PET-OMat-S (machine-learned potential) run on Ce1 Ga1 in Cmcm, +2% equibiaxial strain in (001) finished: energy relative to the unstrained cell = 5.480 meV/atom, mean in-plane stress, positive in tension = 1.552 GPa
PBEsol run on Sc6S2OSe6 in Imm2, -3.6% biaxial strain in the (001) plane finished: energy relative to the unstrained cell = 6.614 meV/atom, mean in-plane stress, positive in tension = -1.044 GPa
PET-OMat-S (machine-learned potential) run on Co1 Fe9 Mn2 in P-6m2, under uniaxial strain of -4.5% in the [0001] direction, other dimensions fixed finished: energy relative to the unstrained cell = 33.72 meV/atom, uniaxial stress, positive in tension = -25.77 GPa
PET-OMat-S (machine-learned potential) run on Ti5Ru3 in P4/mmm, +2.4% biaxial strain in the (100) plane, other dimensions held finished: energy relative to the unstrained cell = 20.54 meV/atom, mean in-plane stress, positive in tension = 8.610 GPa